| formula | symmetry | system | method | cell volume per atom [Å^3/atom] |
|---|---|---|---|---|
| trigonal AgLi2LaP2 | P-3m1 | -1.5% uniaxial strain along [0001] | r2SCAN+SOC | 18.1 |